First-principles data

[AM05+U] ordered CdSe0.4Te0.6 (space group I-4m2): hole effective mass (harmonic mean over directions) = 0.135 m_0